Simulation summary

ordered Cs0.25Rb0.75Sr0.5Ca0.5As in Fmm2, at p = 0.5 GPa by HSE06 → calculated minimum direct band gap 1.972 eV
RhMg2 in I4/mcm by SevenNet-l3i5 (machine-learned potential) → shear modulus (VRH average) 21.76 GPa, VRH Young's modulus 59.18 GPa, elastic modulus C11 98.89 GPa, elastic modulus C12 69.24 GPa, elastic modulus C13 51.70 GPa, elastic modulus C33 93.05 GPa
Zn5CdS4Se2 in P3m1 by PBEsol → hole conductivity effective mass (directional harmonic mean) 0.335 m0, shear modulus (VRH average) 28.27 GPa, VRH Young's modulus 74.74 GPa, elastic modulus C11 108.8 GPa, elastic modulus C12 53.36 GPa
Cu3Rh in Pmm2 by HISS → N(E) within ~0.2 eV of E_F 0.461 states/eV per atom
ordered Zr0.25Ti0.75S2 in R-3m, at p = 3 GPa by r2SCAN → lowest zone-centre optic mode frequency (negative when imaginary) -60.37 cm^-1
BaSi6N8O in Imm2 by HSE06 → calculated E_gap 5.56 eV
Cd4Pb2SSe5 in P3m1 by r2SCAN → mass density 5.727 g/cm^3, average nearest-neighbor distance 2.700 Å, unit cell dimension a 4.332 Å, c-axis lattice parameter 23.03 Å, average nearest-neighbor distance at the 4-coordinate Pb site 2.933 Å
RuIr7 in P-6m2 by revTPSS → calculated E_gap 0.00 eV